Computed values

gaseous Zn2(C6H12NS2)4 (C6H12NS2 has SMILES CCN(C(=S)[S-])C(C)C), from the crystal with space group P21/c, 2 formula units per primitive cell by rev-vdW-DF2 → lowest harmonic frequency 10 cm-1
Ru(0001)-(2×2) with 0.25 ML of O in hcp sites, Si atom (in C8H20N2Si; bonded to 2 N, and to O and 2 Ru of the surface) of reacted SiH2(NEt2)2 (split into C8H20N2Si (on O and Ru) and 2 × H (on Ru)), coverage 0.57 per nm² by r²SCAN on r²SCAN+rVV10 geometries (remark: other products may be lower) → Bader charge on Si in the ground state 2.54 e, Q_Bader of Si (final state, incl. core-hole charge) 2.12 e, adsorbate's uptake of Bader electrons in response to core ionisation (overstates the charge transfer) 1.12
freestanding 2H-phase WS2 monolayer with one W atom replaced by Mo under 4% in-plane biaxial tension by rev-vdW-DF2 → q at EF = E_VBM + Eg/2 0.00 e
Ir (Fm-3m), mode I cleavage on (210), cut between atomic planes 0.86 Å apart by r²SCAN → rigid decohesion energy at an opening of 1.05 Å 3.584 J/m2, rigid decohesion energy at an opening of 1.4 Å 4.647 J/m2, rigid decohesion energy at an opening of 1.9 Å 5.775 J/m2, rigid decohesion energy at an opening of 2.6 Å 6.614 J/m2, rigid decohesion energy at an opening of 3.6 Å 7.028 J/m2, unrelaxed cleavage energy at full separation 7.150 J/m2
monoclinic HfO2 (P2_1/c), Ba_Hf–W_Hf complex, charge +1, spin 1/2, about C1 symmetry, nucleus: W with 7 O at 1.79 to 2.25 Å, part of the defect, 4.68 Å from the atom with the most spin by HSE06 (remark: transition-metal guests' couplings missed their lab check; a lower, rearranged state exists; the PAW potential made test molecules' isotropic parts too large; the isotropic part lacks core polarization; in a test radical the isotropic part was over 25% off the all-electron value) → smallest-magnitude principal value of A(¹⁸³W) -0.13 MHz, intermediate-magnitude principal value of A(¹⁸³W) -0.22 MHz, ¹⁸³W principal hyperfine coupling constant of largest magnitude -0.26 MHz
hexagonal MoTe2 (2H, P63/mmc) with 12.5% V occupancy of the Mo site (1.6×10²¹ V atoms/cm³), bulk layered crystal, periodic array of neutral dopants, at the undoped r2SCAN+rVV10 lattice, no spin-orbit coupling by LAK on r²SCAN+rVV10 geometries (remark: not checked against measurements; its carriers are neither clearly free nor bound) → v/v0 of the valence band, unfolded, at the energy one hole per dopant would reach 0.95, fraction of spectral weight preserved in the unfolded valence band at the energy that one hole per impurity atom would reach 71 %, V share of the valence band at the Fermi level for one hole per dopant 20 %, share of the band on the replaced atom before doping, valence band, at the level that one hole per dopant would reach 10 %
Fe-substituted wurtzite AlN (25% cation-site substitution), stress-free, one quasi-random Al36Fe12N48 cell, single domain by r²SCAN+rVV10 (remark: this method missed its lab check; the gap is narrow, which makes responses unsure; an electronic state is unsure) → piezoelectric strain constant d33 5.8 pm/V, piezoelectric strain constant d31 -2.5 pm/V, piezoelectric strain constant d15 -2.4 pm/V, thin-film piezoelectric coefficient d33,f along c, substrate-clamped 4.03 pm/V
regular hafnium–oxygen bond near the interface of monoclinic HfO2(001) on amorphous SiO2, 0.3 Å into the monoclinic HfO2 from interface 1, total charge 0, reaction: Hf-O + H2S → Hf-SH + H-O by HISS + transition-state theory with a kT/h prefactor (remark: one path at one site in one model; not checked against measurements) → log10(kf/s⁻¹) with zero-point energy correction at 125 °C 3.5, log10(kf/s⁻¹) with zero-point energy correction at 400 °C 7.5, base-10 logarithm of the reverse rate constant (s⁻¹) including zero-point energy at 125 °C 7.2, base-10 logarithm of the reverse rate constant (s⁻¹) including zero-point energy at 400 °C 9.7
monoclinic ZrO2, Nb_Zr–Si_Zr complex, charge 0, spin 1/2, about C1 symmetry, nucleus: Zr with 7 O at 2.03 to 2.36 Å, 3.5 Å from the atom with the most spin by DD-PBE0 on HSE06 geometries (remark: hardly checked against measurements for such a metal; the isotropic part lacks core polarization) → ⁹¹Zr anisotropic hyperfine coupling constant b (A∥ = a + 2b) -0.56 MHz
a-In–Ga–Zn–O with cation ratio In:Ga:Zn = 2:2:1, O atom (bonded to 1 In, 1 Ga and 1 Zn; to 1 In and 2 Ga without the defect; 3.69 Å from the defect) at interstitial H (charge +1; as a hydroxyl; nearest metals In at 2.7 Å, Zn at 2.9 Å, In at 3.0 Å, Zn at 3.0 Å and In at 3.0 Å) by HSE06 on r²SCAN geometries (remark: such values missed their lab check; a learned potential made the glass; includes a lasting rearrangement of the glass) → ¹⁷O C_Q 5.06 MHz
Ti2CN (I4_1/amd), F bound to the C vacancy by r²SCAN+rVV10 on rescaled r²SCAN geometries (remark: not checked against measurements; the lowest interstitial has a host atom off its site, which may take a high barrier to reach; in the undisturbed crystal it would dissolve less, bind to vacancies much more strongly and perhaps move faster; the lone vacancy reconstructs, with one N atom moved from its own site to a site of C) → log10 of the vacancy-to-host-atom ratio at which half of the fluorine is trapped at 100 °C -70.0, log10 of the vacancy-to-host-atom ratio at which half of the fluorine is trapped at 400 °C -38.8, log10 of the vacancy-to-host-atom ratio at which half of the fluorine is trapped at 800 °C -24.3
clean TiN(100) slab, In atom (in CH3In; bonded to C, and to 2 Ti of the surface) of the adsorbed product of the step InMe2* → InMe* + Me* (earlier: InMe3 dissociates at its bond to Me), coverage 0.86 per nm² by RPBE ΔSCF on r²SCAN+rVV10 geometries (remark: its lab check passed, but had no case like this; the program warned about the relaxation's electronic state; its calibration, in a metal, may not carry over; the product may have lower forms) → In 3d5/2 binding energy (referenced to the Fermi level, calibrated to one measured line) 444.49 eV
Mn at the Ir(111)/3C-SiC(111) coincidence interface with Si-terminated SiC, one solute atom per 0.77 nm², matched at 4:3 surface cells, rotated by 30°, SiC strained by 1.9% and 1.9% by r²SCAN (remark: not checked against measurements; an idealized interface, with no sites tried inside the SiC; the conductor would break within itself first) → E_seg^FS, solute from a bulk substitutional site in Ir to the Ir fracture surface (negative = binding) -0.36 eV
Pbcn-phase HfO2 with Mg and Ta substituting 3.12% and 6.25% of the cations, respectively, stress-free, one quasi-random Hf29Ta2MgO64 cell by PBEsol (remark: not checked against measurements) → energy relative to the polar orthorhombic Pca2_1 phase 50.2 meV per formula unit
a-In–Ga–Zn–O with cation ratio In:Ga:Zn = 5:1:3, In atom (neighbours O at 2.07, 2.09, 2.14 and 2.24 Å; H at 1.80 Å; nearest metal Zn at 2.92 Å; 1.8 Å from the defect) at interstitial H (charge -1; as H on metal; nearest metals In at 1.8 Å, In at 1.9 Å, Zn at 2.8 Å, Ga at 2.9 Å and Zn at 3.2 Å) by LAK ΔSCF on r²SCAN geometries (remark: not checked against measurements; a learned potential made the glass; usually not the lowest form at this charge; without the cell's charged background, about 0.2 eV higher per unit of positive charge) → In 3d XPS binding energy shift vs. the mean over In atoms in the defect-free film -0.15 eV
amorphous Ga2O3 (a-Ga2O3), O atom (bonded to 3 Ga at 1.82 to 1.97 Å), defect-free, quenched sample 8 by HSE06 on r²SCAN geometries (remark: such values missed their lab check; a learned potential made the glass) → ¹⁷O C_Q 5.92 MHz
amorphous Ga-Zn-O with Ga:Zn = 1:5, O atom (bonded to 1 Ga and 2 Zn; 3.57 Å from the defect) at an O vacancy (charge +2; the missing O was bonded to 1 Ga and 2 Zn; nearest metals Zn at 1.8 Å, Zn at 1.8 Å, Ga at 2.9 Å, Zn at 3.1 Å and Zn at 3.5 Å) by r²SCAN (remark: not checked against measurements; a learned potential made the glass; without the cell's charged background, about 0.2 eV higher per unit of positive charge; with the core hole its sign may differ) → initial-state ΔBE(O 1s) vs. the O mean in the defect-free film -0.30 eV, O 1s BE shift (initial state only, same atom, defective minus pristine) -0.08 eV
a-In–Ga–Zn–O with cation ratio In:Ga:Zn = 1:4:1, O atom (bonded to 2 In and 2 Zn; to 2 In and 1 Zn without the defect; 3.11 Å from the defect) at an O vacancy (charge +2; the missing O was bonded to 1 Ga and 2 Zn; nearest metals Ga at 2.2 Å, Zn at 2.4 Å, Zn at 2.6 Å, Ga at 3.2 Å and Ga at 3.5 Å) by HSE06 on r²SCAN geometries (remark: such values missed their lab check; a learned potential made the glass; includes a lasting rearrangement of the glass) → ¹⁷O C_Q 3.97 MHz
otherwise H-passivated (110) surface of Ge, band of the Si-H stretch of SiH bonded to Ge (mixed with the Ge-H stretch of GeH bonded to three Ge; one mode per cell) at the reacting site after the step SiH3* → SiH* + H2(g) (at two bonded surface atoms (Ge-SiH3 and Ge-H)), 1.4 nm² cell by rev-vdW-DF2 (remark: not checked against measurements; the product may have lower forms) → IR intensity per cell with the field normal to the surface 0.2 km/mol
gaseous LaH(OEt)2⁻, doublet, anion of: diethoxohydridolanthanum by ωB97X-D3(BJ) → stockholder (Hirshfeld) charge on La 0.15 e, Hirshfeld (stockholder) charge of the terminal H directly attached to the central La -0.33 e, Hirshfeld charge on each ethoxo ligand -0.41 e, net Hirshfeld spin population at the La site 0.95, Hirshfeld spin on the terminal H bound directly to the central La 0.01, Hirshfeld spin population on each ethoxo ligand 0.02
amorphous In-Zn oxide (In:Zn = 5:1), O atom (neighbours In at 2.07 Å (which has 5 O), In at 2.13 Å (5 O), In at 2.13 Å (5 O), In at 2.22 Å (5 O)), defect-free, quenched sample 7, 1 eV broadening, energy scale calibrated to ZnO's measured peak by r²SCAN with a full core hole (remark: not checked against measurements; a learned potential made the glass) → σ_peak (O K-edge absorption, 1st of 3 peaks) 1.05 Mb, absolute height of the 2nd of 3 peaks in the oxygen K-edge absorption spectrum 0.70 Mb, O K-edge NEXAFS cross section at the 3rd of 3 maxima 0.79 Mb
reaction Si2Cl6* → 2 SiCl3* on Si-terminated PtSi(011) (axes b < a < c) precovered with 3.8 PF3 per nm², 1.58 nm² cell by optB88-vdW//rev-vdW-DF2 (remark: the same calculation in rev-vdW-DF2 missed its lab check on clean surfaces' barriers; the layer has a lower arrangement that the search missed; the surface itself rearranges; only an estimate, as no saddle converged; the clean surface's value is doubtful; it binds differently on the clean surface) → transition-state destabilisation relative to the clean surface, both energies referenced to the gas (positive = less stable) 0.38 eV
O vacancy near the interface of SiO2 on Si0.75Ge0.25(110) strained to Si, 5.1 Å into the amorphous SiO2 from interface 1, at a site bonded to 2 Si by HSE06 (remark: one site in one model; one charge is only metastable; the carrier is trapped on other atoms nearby; its rebonding leaves an atom further out short of a bond; the defect moves or rebonds away from this site; this method missed its lab check) → +1/0 CTL relative to the Si0.75Ge0.25 VBM -1.24 eV, depth of the (+1/0) level below the Si0.75Ge0.25 conduction band minimum 2.13 eV, (+1/0) charge transition level above the VBM of amorphous SiO2 2.58 eV, conduction band minimum of amorphous SiO2 minus the (+1/0) charge transition level 4.89 eV
tetragonal PbTiO3 (P4mm), K on Ti's site by r²SCAN with HSE06 band edges (remark: a further charge may be stable) → most positive stable charge state -1 e, lowest stable charge state -3 e